[rev-vdW-DF2//r²SCAN+rVV10] clean Ru(0001) surface, tetrakis(dimethylamido)hafnium adsorbed on a full inhibitor layer of benzenethiol (bound by PhSH → C6H5S* + ½ H2; 1.9 per nm²), A = 1.57 nm² per cell (remark: not checked against measurements): adsorption energy for molecular (undissociated) adsorption, negative if favourable = -0.73 eV
[transition-state theory on ωB97M-V//r²SCAN+rVV10] amorphous Si3N4 with 4.3 NH2 and 4.3 NH per nm², bis(N,N'-diisopropylacetamidinato)manganese adsorbed, 2.33 nm² cell (remark: not checked against measurements; one patch of a glass that a learned potential made; the adsorbed molecule has a nearly broken bond; the slab has a lower form): Arrhenius activation energy of molecular desorption at 250 °C = 1.50 eV, log10 of the rate coefficient for molecular desorption in s⁻¹ at 150 °C = 3.8, log10 of the rate coefficient for molecular desorption in s⁻¹ at 250 °C = 7.2, log10 of the rate coefficient for molecular desorption in s⁻¹ at 350 °C = 9.5, log10 of the rate coefficient for molecular desorption in s⁻¹ at 450 °C = 11.1